A neutral N vacancy defect (Vac_N) (next to 3 Cr and 3 W) in CrMoN₄W₂ (P6̄m2, #187) (supercell size: 32 atoms, reference: pure elements) was studied in PET-MAD-S 1.6 (machine-learned potential), where its defect formation energy equals 1.32 eV. the GeNiTa (100) surface (Pnma, #62) (12.4 Å thick film) was studied in HSE06 (remark: doubtful: it includes the strain energy of another functional's geometry), where its surface energy equals 2.96 J/m2.